Simulation summary

PBEsol+DMFT at 600 K with a fixed double counting predicts that ErFeC<sub>2</sub> (Amm2) (remark: 4f levels left out) has a magnetic-ion PDOS normalized to the total DOS at the poorer DMFT gap edge (0 when the gap is absent or determined by a wide band) of 0.0 %.
PBE predicts that Eu<sub>2</sub>Ir<sub>3</sub>PtSi<sub>4</sub> (P-4m2) has a density of 11.38 g/cm3, an energy above the convex hull of competing phases of 25 meV per atom, a cohesive energy per atom of 5.92 eV atom⁻¹ and a density of states at the Fermi energy of 0.58 per eV per atom.
PBE gives K<sub>2</sub>PdTe (P6<sub>3</sub>/mmc) a ΔH<sub>f</sub> of -0.56 eV atom⁻¹.
Experimentally, Si (Fd-3m) has a smallest direct gap of 3.3 eV (298 K). LAK gives silicon (Si) (I-42d) a computed direct gap E<sub>g</sub>^dir of 1.55 eV.
r2SCAN gives BaPtP (P-6m2) a magnetic moment of 0.00 μ_B/atom.
PET-MAD, harmonic (on a structure that the potential relaxed and DFT didn't) gives PCl<sub>9</sub> (Imm2) a lowest zone-center optical phonon frequency (MLIP, imaginary shown as negative) of 32 cm⁻¹, an ω<sub>max</sub>(Γ) (MLIP, no LO-TO splitting) of 636 cm⁻¹, a MLIP-predicted frequency of the softest cell-doubling mode (negative for an unstable mode) of 11 cm⁻¹ and a MLIP maximum phonon frequency of 641 cm⁻¹.
r²SCAN+rVV10 predicts that ReO<sub>3</sub>Cl (Pmn2<sub>1</sub>) has a mean atomic volume of 18.7 Å^3/atom.
PBE predicts that Mg<sub>5</sub>Be<sub>2</sub>B<sub>13</sub> (R-3m) has an elastic shear modulus of 125 GPa and a tensile modulus of 294 GPa.